First-principles data

When an O atom (bonded to H and C, and to Zr of the surface; donating an H bond to O) of intact adsorbed acetylacetone (enol) on pristine (1̄11) facet of m-ZrO₂ (0.75 nm⁻² coverage) is calculated with HSE06 ΔSCF on r2SCAN+rVV10 geometries (remark: its lab check passed, but had no case like this; at best metastable, as a reacted form is lower), the O 1s XPS binding energy referred to the vacuum level of the surface before adsorption and calibrated to a single measured peak is 537.82 eV and the EB(O 1s) − EB(substrate O 1s) is 2.64 eV. We ran HSE06 on a Ga dangling bond (backed by two Sb and one O) with added H near the interface of Al2O3 on Ga-terminated GaSb(001) (0.0 Å below interface 1 on the GaSb side, top Al₂O₃/cation-terminated GaSb(001) interface) (remark: one site in one model; a lower structure may be missing; not checked against measurements) and found that its ΔE_rxn for passivation at EF = (EC + EV)/2 of GaSb (molecular H₂ reservoir, negative = exothermic) is -0.46 eV. We ran r2SCAN on bulk InAs (F-43m) in which Sn substitutes for 6.25% of the In (N_Sn = 1.1×10²¹ cm⁻³) (neutral dopants in a periodic supercell, lattice constants fixed at the undoped r2SCAN+rVV10 values, without SOC) (remark: not checked against measurements) and found that its EF relative to the CB edge (undoped host, rigid bands, equal number of added electrons) is 1.450 eV and its g(EF) of the undoped host in the rigid-band model at equal electron concentration is 5.3e+21 per eV per cm³. We ran HSE06 on a freestanding 2H-phase WS₂ monolayer with one S atom replaced by N under 2% in-plane biaxial compression (remark: such sites, shapes and spins missed their lab check) and found that its spin magnetic moment per supercell, charge state -1 is 0.0 μ_B, its separation between the N atom and its closest neighbour, W, for q = -1 is 2.00 Å and its Bader charge on N (q = -1) is -1.30 e. When the aqueous cleavage of the Si-O bond of Si(CH3)2-O in the ring Si(CH3)2O(SiH2O)2 (a cluster model of a low-k organosilicate) by water (+3 explicit H2O, pure H2O, direct, no adduct) is calculated with r2SCAN-D4/SMD//B3LYP-D4 (remark: this method missed its lab check; the change with temperature is unreliable), the common logarithm of the transition-state theory (TST) rate per bond per second in pure water at 80 °C is -6.3 and the common logarithm of the transition-state theory (TST) rate per bond per second in pure water at 160 °C is -4.3. We ran r2SCAN ΔSCF on a Zn atom (neighbours O at 1.81, 1.86 and 2.03 Å; nearest metal In at 3.13 Å; 2.93 Å from the defect) at an O vacancy (charge +2; the missing O was bonded to 2 In, 1 Ga and 1 Zn; nearest metals Ga at 2.1 Å, In at 2.2 Å, In at 2.7 Å, Zn at 2.9 Å and Ga at 3.1 Å) in a-InGaZnO₄ (low density, 4.75 g/cc) (remark: not checked against measurements; a learned potential made the glass; includes a lasting rearrangement of the glass; without the cell's charged background, about 0.2 eV higher per unit of positive charge) and found that its Zn 2p BE shift vs. mean Zn BE of the defect-free film is 0.85 eV. We ran ωB97M-V//r2SCAN+rVV10 on SiH(NMe2)3 adsorbed on amorphous Al2O3 with 7.2 OH per nm² (not dissociated, surface concentration 0.90E14 cm-2) (remark: not checked against measurements; one small patch, and a learned potential made the glass; the surface is metastable, as it has a lower form) and found that its Ead (negative values indicate attraction to the surface) is -1.53 eV. When the band of the symmetric C-H stretch of CH2 bonded to C and N (one mode per cell) at the reacting site after the step Si-H* + Hf(NEtMe)4 → Si-Hf(NEtMe)3* + HNEtMe on H-terminated Si(100)-(2×1) (one H per dimer atom) (in-plane cell area of 1.2 nm²) is calculated with PBEsol (remark: the product may have lower forms), the bond length averaged over the stretching bonds is 1.121 Å. When HfO₂:(La,Ta) in the polar Pca2₁ phase, on 12.5% and 12.5% of cation sites respectively (0 GPa, Hf₂₄La₄Ta₄O₆₄ quasirandom supercell, single configuration) is calculated with PBEsol (remark: not checked against measurements; the polar phase is strongly distorted), the lattice constant a is 5.335 Å, the unit-cell dimension along the b axis is 5.084 Å and the c-axis lattice parameter is 5.143 Å. We ran HISS + one-dimensional multiphonon theory with HSE06 coupling on C at an interstitial site (Cᵢ) in w-aluminium nitride (μ_tot(q = +1) = 1 μB, μ_tot(q = 0) = 2 μB) (remark: the spin is unsure; depends on where the coupling is taken; such values missed their lab check badly, and real capture can be far faster) and found that its direct NMP hole capture cross section, 300 K, charge state 0 is 5.3e-23 cm². We ran a mean-field microkinetic model on RPBE//rev-vdW-DF2 (worse than guessing on published processes) on Mo growth on Mo(110) by thermal ALD, half-cycle A: Mo(CH₂CHCHCH₂)₃, half-cycle B: H₂O₂ (doses: 10 Pa for 2 s then 100 Pa for 10 s, with 5 s purges) (remark: this model missed its lab check; depends on steps whose barriers are unknown; the precursor already loosens a ligand as it lands; the model has no sink for the precursor's carbon, so any that stays limits growth; no sign that the precursor is stable; saturation is unsure, as dense layers rebuild the surface) and found that its maximum ALD window temperature in a 50–400 °C scan is 400 °C. We ran LAK on r2SCAN geometries on a Ga atom (bonded to 4 O; to 5 O without the defect; 2.11 Å from the defect) at an O vacancy holding one H (charge +1; as H on metal; the missing O was bonded to 3 Ga; nearest metals Ga at 1.7 Å, Ga at 1.9 Å, Ga at 2.1 Å, Ga at 3.3 Å and Ga at 3.4 Å) in amorphous Ga₂O₃ (remark: such values missed their lab check; a learned potential made the glass) and found that its ⁷¹Ga quadrupolar coupling constant C_Q is -27.6 MHz. We ran r2SCAN on HSE06 geometries on the Si vacancy (V_Si) in 4H-carborundum (4H polytype, charge -2, spin 1, on the quasi-cubic site of Si, about Cs symmetry, nucleus: C with 3 Si at 1.82 Å, 3.37 Å from the atom with the most spin, mean of 2 alike) (remark: not fully relaxed; in a test radical the isotropic part was over 25% off the all-electron value) and found that its carbon-13 contact hyperfine coupling is 62.7 MHz and its ¹³C anisotropic hyperfine parameter b (A∥ = a + 2b) is 22.9 MHz. When the reaction O-H* + Ru(tmm)(CO)3 → O-Ru(CO)3(tmm·H)* (Ru(tmm)(CO)3 = tricarbonyl(trimethylenemethane)ruthenium) at a full inhibitor layer of trimethoxy(propyl)silane (bound by Si(nPr)(OMe)3 + H* → SiC5H13O2* + CH4O; 2.0 per nm²), less one molecule per cell, on amorphous WO₃ with an OH density of 4.1 nm⁻², as a model of native W oxide (lateral cell area 1.46 nm², under 10 Pa of gas) is calculated with transition-state theory on HSE06-D3(BJ)//r2SCAN+rVV10 (remark: not checked against measurements; an unconfirmed saddle; one patch of a glass that a learned potential made; with estimated vibrations), the Arrhenius activation energy of the reaction from the adsorbed state at 250 °C is 0.78 eV, the log10 of the rate constant from the adsorbed state in s⁻¹ at 250 °C is 5.2, the common logarithm of the rate coefficient for the reverse process (per second) at 250 °C is 6.5 and the log10 of the site-normalised forward rate (s⁻¹) at 250 °C, reverse step neglected is -0.9. We ran ωB97M(2)//PBE0-D3(BJ) on the gas-phase reaction Lu(OiPr)3 → Lu(OH)(OiPr)2 + propene (remark: not checked against measurements) and found that its reaction enthalpy at 298 K is 65.7 kJ mol⁻¹. We ran r2SCAN+rVV10//rev-vdW-DF2 on the elementary step cyclo[C(CH₂CH₃)(O)CCHCHCH]* + O* -> cyclo[C(CH₂CH₃)(O)CCCHCH]* + OH* on the Ru(101̄5) surface (remark: the same calculation in rev-vdW-DF2 missed its lab check) and found that its transition-state energy relative to the separately adsorbed reactants is 1.60 eV.